According to rev-vdW-DF2, N2O adsorbed on Ir(111) precovered with 9.7 O per nm² (1.03 nm² cell) (remark: the search may have missed a lower arrangement of the layer) has a d(N–N) in the adsorbate of 1.14 Å and a N–O bond length in the adsorbate of 1.19 Å.